Calculations on a neutral vacant mercury site (Va_{Hg}) in CdHgSSe (space group R3m) (supercell of 28 atoms) with r2SCAN (remark: doubtful) yield a net spin moment of the cell of 0.477 μB and a largest spin moment on one atom of 0.051 μB.
Calculations on a substitutional tantalum impurity at the molybdenum site (Ta_{Mo}) in beta-MoSi2 (space group P6222) (1/9 substitution) with PBE yield a calculated gap between filled and empty levels of 0.000 eV.
Calculations on the beryllium zinc sulfide BeZn2S3 (space group P3m1) with rSCAN (remark: doubtful) yield a mean electron mass of 0.24 m_e.
With PBE, we obtain for a substitutional antimony impurity at the molybdenum site (Sb_{Mo}) in ordered Mo0.5W0.5Se2 (space group P-3m1) (25% Sb doping) (remark: doubtful) a net spin moment of the cell of 0.000 μB and a largest spin moment on one atom of 0.000 μB.
Calculations on CdGe3S4 (space group R3m) with MACE-MPA-0 (machine-learned potential) yield an energy of formation of -0.3 eV/atom.
With PBEsol, we obtain for Sc substituting for Ti in MgB2TiO6 (space group R-3) (1 in 4) a substitution energy of 1.3 eV.
Calculations on the (0001) surface of 4H-Ge (space group P63/mmc) (6.7 Å film, hydrogen-capped) with HSEsol yield a calculated smallest direct gap of 1.218 eV.
With PET-MAD-S 1.6 (machine-learned potential), we obtain for the L10 AuPd(110) surface (8.0 Å thick) a surface energy of 1.4 J/m2.